Calculated properties

Within binary-encounter-Bethe (BEB) theory on G0W0 levels//ωB97X-D3(BJ), gaseous SiCl2 (name: silicon dichloride) (remark: not checked against measurements) is found to have a rate coefficient for ionization by electron impact (Maxwell–Boltzmann distribution, k_BT_e = 2 eV) of 2.5e-16 m³/s, a rate coefficient for ionization by electron impact (Maxwell–Boltzmann distribution, k_BT_e = 3 eV) of 2.2e-15 m³/s, a rate coefficient for ionization by electron impact (Maxwell–Boltzmann distribution, k_BT_e = 5 eV) of 1.5e-14 m³/s and a rate coefficient for ionization by electron impact (Maxwell–Boltzmann distribution, k_BT_e = 10 eV) of 7.7e-14 m³/s.
gaseous YH (name: yttrium monohydride) was studied in binary-encounter-Bethe (BEB) theory on G0W0 levels//ωB97X-D3(BJ) (remark: not checked against measurements), where its rate coefficient for ionization by electron impact (Maxwell–Boltzmann distribution, k_BT_e = 2 eV) equals 3e-15 m³/s, its rate coefficient for ionization by electron impact (Maxwell–Boltzmann distribution, k_BT_e = 3 eV) equals 1.1e-14 m³/s, its rate coefficient for ionization by electron impact (Maxwell–Boltzmann distribution, k_BT_e = 5 eV) equals 3.7e-14 m³/s and its rate coefficient for ionization by electron impact (Maxwell–Boltzmann distribution, k_BT_e = 10 eV) equals 1e-13 m³/s.
gaseous TiBr4 (name: titanium tetrabromide) was studied in binary-encounter-Bethe (BEB) theory on G0W0 levels//ωB97X-D3(BJ) (remark: not checked against measurements), where its rate coefficient for ionization by electron impact (Maxwell–Boltzmann distribution, k_BT_e = 2 eV) equals 5.6e-16 m³/s, its rate coefficient for ionization by electron impact (Maxwell–Boltzmann distribution, k_BT_e = 3 eV) equals 5e-15 m³/s, its rate coefficient for ionization by electron impact (Maxwell–Boltzmann distribution, k_BT_e = 5 eV) equals 3.3e-14 m³/s and its rate coefficient for ionization by electron impact (Maxwell–Boltzmann distribution, k_BT_e = 10 eV) equals 1.6e-13 m³/s.
Within binary-encounter-Bethe (BEB) theory on G0W0 levels//ωB97X-D3(BJ), gaseous Hf(MeCp)2 (name: bis(methylcyclopentadienyl)hafnium) (remark: not checked against measurements; a ground state's spin is unsure) is found to have a rate coefficient for ionization by electron impact (Maxwell–Boltzmann distribution, k_BT_e = 2 eV) of 5.2e-15 m³/s, a rate coefficient for ionization by electron impact (Maxwell–Boltzmann distribution, k_BT_e = 3 eV) of 2.1e-14 m³/s, a rate coefficient for ionization by electron impact (Maxwell–Boltzmann distribution, k_BT_e = 5 eV) of 8.4e-14 m³/s and a rate coefficient for ionization by electron impact (Maxwell–Boltzmann distribution, k_BT_e = 10 eV) of 3.2e-13 m³/s.
gaseous SnMeI (name: iodo(methyl)tin) was studied in binary-encounter-Bethe (BEB) theory on G0W0 levels//ωB97X-D3(BJ) (remark: not checked against measurements), where its rate coefficient for ionization by electron impact (Maxwell–Boltzmann distribution, k_BT_e = 2 eV) equals 9.9e-16 m³/s, its rate coefficient for ionization by electron impact (Maxwell–Boltzmann distribution, k_BT_e = 3 eV) equals 6.3e-15 m³/s, its rate coefficient for ionization by electron impact (Maxwell–Boltzmann distribution, k_BT_e = 5 eV) equals 3.2e-14 m³/s and its rate coefficient for ionization by electron impact (Maxwell–Boltzmann distribution, k_BT_e = 10 eV) equals 1.3e-13 m³/s.
Within binary-encounter-Bethe (BEB) theory on G0W0 levels//ωB97X-D3(BJ), gaseous Si(NH2)2 (name: diamidosilicon) (remark: not checked against measurements) is found to have a rate coefficient for ionization by electron impact (Maxwell–Boltzmann distribution, k_BT_e = 2 eV) of 4.9e-16 m³/s, a rate coefficient for ionization by electron impact (Maxwell–Boltzmann distribution, k_BT_e = 3 eV) of 3.2e-15 m³/s, a rate coefficient for ionization by electron impact (Maxwell–Boltzmann distribution, k_BT_e = 5 eV) of 1.7e-14 m³/s and a rate coefficient for ionization by electron impact (Maxwell–Boltzmann distribution, k_BT_e = 10 eV) of 7.5e-14 m³/s.
Within binary-encounter-Bethe (BEB) theory on G0W0 levels//ωB97X-D3(BJ), gaseous ZnMe(CH2SiMe3) (name: methyl(trimethylsilylmethyl)zinc) (remark: not checked against measurements) is found to have a rate coefficient for ionization by electron impact (Maxwell–Boltzmann distribution, k_BT_e = 2 eV) of 5.7e-16 m³/s, a rate coefficient for ionization by electron impact (Maxwell–Boltzmann distribution, k_BT_e = 3 eV) of 4.7e-15 m³/s, a rate coefficient for ionization by electron impact (Maxwell–Boltzmann distribution, k_BT_e = 5 eV) of 3.1e-14 m³/s and a rate coefficient for ionization by electron impact (Maxwell–Boltzmann distribution, k_BT_e = 10 eV) of 1.6e-13 m³/s.
Within binary-encounter-Bethe (BEB) theory on Hartree-Fock orbitals with an ωB97M-V threshold, gaseous LaCl3(thf) (name: trichloro(tetrahydrofuran)lanthanum) (remark: not checked against measurements) is found to have a rate coefficient for ionization by electron impact (Maxwell–Boltzmann distribution, k_BT_e = 2 eV) of 4.7e-16 m³/s, a rate coefficient for ionization by electron impact (Maxwell–Boltzmann distribution, k_BT_e = 3 eV) of 4.4e-15 m³/s, a rate coefficient for ionization by electron impact (Maxwell–Boltzmann distribution, k_BT_e = 5 eV) of 3.1e-14 m³/s and a rate coefficient for ionization by electron impact (Maxwell–Boltzmann distribution, k_BT_e = 10 eV) of 1.7e-13 m³/s.